First-principles data

LAK on r²SCAN geometries gives an O atom (bonded to 1 In and 3 Zn; 3.86 Å from the defect) at interstitial H (charge -1; as H on metal; nearest metals In at 1.8 Å, Zn at 1.9 Å, Zn at 2.1 Å, In at 2.9 Å and In at 2.9 Å) in a-In-Zn-O (cation ratio In:Zn = 1:2) (remark: such values missed their lab check; a learned potential made the glass; usually not the lowest form at this charge) a C_Q(¹⁷O) of -2.92 MHz.